Simulation summary

When ordered Hf0.5Ti1.5GaSi2 [Cm] is calculated with r2SCAN, the density ρ is 6.169 g/cm³, the mean nearest-neighbour distance is 2.496 Å, the unit cell dimension a is 8.268 Å, the unit-cell edge length b is 5.631 Å, the lattice constant c is 7.428 Å and the cell angle beta (conventional cell) is 116.7 °. When the CoPtNi3 (11-20) surface [R3m] (5.1 Å thick film) is calculated with PBEsol, the work function Φ is 4.8 eV.